r2SCAN+rVV10 gives a nitrogen atom occupying an oxygen lattice site (NO) (1-fold site) in Cr₂FeO₈Sr (P3̄) (substitution level 1/24) an electronic density of states near the Fermi level (within about 0.4 eV) of 0.184 states/eV per atom, a DOS spin polarization near EF of -98.46 %, a net spin magnetisation per cell of 13 μB and a largest atomic spin magnetic moment of 3.777 μB.
DFT (r2SCAN) predicts that a neutral gold-site vacancy (VAu) (next to 4 O) in AuO (C2/c) (32-site supercell) has an electronic density of states near the Fermi level (within about 0.4 eV) of 0.295 states/eV per atom.
DFT (r2SCAN) predicts that Co₂NbTa₂W (Fmm2) has an electronic density of states near the Fermi level (within about 0.4 eV) of 0.849 states/eV per atom.
optB88-vdW gives AgHfZn₁₄ (Amm2) an electronic density of states near the Fermi level (within about 0.4 eV) of 0.295 states/eV per atom.
DFT (r2SCAN) predicts that an indium atom occupying a tin lattice site (InSn) in Pt₉ScSn₂ (P4/mmm) (substitution level 1/4) has an electronic density of states near the Fermi level (within about 0.4 eV) of 0.502 states/eV per atom.
DFT (r2SCAN) gives a neutral O interstitial in MnFe3B4 (Pmm2) (32-atom cell) an electronic density of states near the Fermi level (within about 0.4 eV) of 0.436 states/eV per atom, a DOS spin polarization near EF of -21.77 %, a net spin magnetisation per cell of 31.92 μB and a largest atomic spin magnetic moment of 2.399 μB.
DFT (r2SCAN) predicts that a titanium atom occupying a zirconium lattice site (TiZr) in Hf₃OZr (R3̄m) (substitution level 1/7) has an electronic density of states near the Fermi level (within about 0.4 eV) of 0.685 states/eV per atom.
SOGGA11 gives a neutral platinum-site vacancy (VPt) in Co₃Pt (I4/mmm) (32-site supercell) an electronic density of states near the Fermi level (within about 0.4 eV) of 1.288 states/eV per atom, a DOS spin polarization near EF of -62.41 %, a net spin magnetisation per cell of 44.17 μB and a largest atomic spin magnetic moment of 1.796 μB.
r2SCAN+rVV10 predicts that an iron atom occupying a silicon lattice site (FeSi) in Nb₅Si₃ (P6₃/mcm) (substitution level 1/12) has an electronic density of states near the Fermi level (within about 0.4 eV) of 0.663 states/eV per atom.
DFT (r2SCAN) gives PbGeSi2C2Sn2 (C2) an electronic density of states near the Fermi level (within about 0.4 eV) of 0.107 states/eV per atom and a mixing energy relative to GeSiCSn and PbSiCSn in the I212121 structure of 38.36 meV/atom.
HSEsol predicts that CoFe₄MnNi₂ (P2/m) has an electronic density of states near the Fermi level (within about 0.4 eV) of 0.449 states/eV per atom, a DOS spin polarization near EF of -53.63 % and a largest atomic spin magnetic moment of 3.556 μB.
HSE06+D3(BJ) gives Ta substituting for Nb (6-fold site) in Nb2W2S7Te (Cm) (1 in 8) (remark: doubtful: the cell isn't fully relaxed) an electronic density of states near the Fermi level (within about 0.4 eV) of 0.345 states/eV per atom.
GAM gives AgPdSr (Imma) an electronic density of states near the Fermi level (within about 0.4 eV) of 0.358 states/eV per atom.
r2SCAN+SOC gives a tungsten atom occupying a platinum lattice site (WPt) (site 1 of 2) in D0c AlPt₃ (substitution level 1/24) an electronic density of states near the Fermi level (within about 0.4 eV) of 0.497 states/eV per atom.
DFT-LDA gives a neutral Ga vacancy in MgGa2 (Fd-3m) (48-atom cell) an electronic density of states near the Fermi level (within about 0.4 eV) of 0.435 states/eV per atom.
DFT (r2SCAN) predicts that AsBiZr₂ (P6₃/mmc) has an electronic density of states near the Fermi level (within about 0.4 eV) of 0.328 states/eV per atom.
r2SCAN+rVV10 predicts that a neutral titanium-site vacancy (VTi) in Ba₂FeO₆Ti (Fm3̄m) (40-site supercell) has an electronic density of states near the Fermi level (within about 0.4 eV) of 0.385 states/eV per atom, a DOS spin polarization near EF of -5.34 %, a net spin magnetisation per cell of 12.21 μB and a largest atomic spin magnetic moment of 2.537 μB.
mBEEF predicts that a phosphorus atom occupying a sulfur lattice site (PS) (next to 2 Nb and 1 W) in a sheet of NbS₆SnW (substitution level 1/30) has an electronic density of states near the Fermi level (within about 0.4 eV) of 0.269 states/eV per atom.
DFT (PBEsol) gives Bi₃CuTi₂ (P4̄m2) an electronic density of states near the Fermi level (within about 0.4 eV) of 0.776 states/eV per atom.
r2SCAN+D3(BJ) gives AgMg₆Pt₅ (P2/m) an electronic density of states near the Fermi level (within about 0.4 eV) of 0.229 states/eV per atom.
hybrid DFT (HSE06) gives a zinc atom occupying an indium lattice site (ZnIn) (3-fold site) in Ba₃In₅ (P6₃/mmc) (substitution level 1/20) an electronic density of states near the Fermi level (within about 0.4 eV) of 0.415 states/eV per atom.
r2SCAN+SOC predicts that neutral antisite niobium on the tantalum sublattice (Nb_{Ta}) (site 2 of 2) in C₅NbTa₂V₂ (R3m) (40-site supercell) has an electronic density of states near the Fermi level (within about 0.4 eV) of 0.430 states/eV per atom.
HSE03 gives a neutral As vacancy (6-fold site) in ScRh6As4 (P-6m2) (33-atom cell) (remark: doubtful: the average over energy may be far from the value at the Fermi level itself, and can even change the other way) an electronic density of states near the Fermi level (within about 0.4 eV) of 0.387 states/eV per atom.
hybrid DFT (HSE06) gives a neutral La vacancy (next to 3 Bi and 3 Te) in La6Bi3SbTe2 (C2/m) (36-atom cell) an electronic density of states near the Fermi level (within about 0.4 eV) of 0.215 states/eV per atom.